DFT results

When cubic Mg3NZn (No. 221) is calculated with r²SCAN, the volume per atom is 15.3 Å^3/atom. We ran r²SCAN on the (10-11) surface of ZrZnPb (P63/mmc) and found that its γ_surf is 0.45 J/m². When the (010) facet of orthorhombic CoGaGe3Ni3 (No. 31) (sites: 2) is calculated with RPA, on RPBE's structures, the adsorption energy of CO in the random phase approximation is -1.39 eV. When Sr9Bi2Te6 (P-1) is calculated with HSE, the calculated minimum direct band gap is 1.54 eV.